Calculated properties

hexagonal perovskite Ba5Nb4O15, (01-13) facet
functional: r²SCAN
surface energy γ: 0.85 J/m^2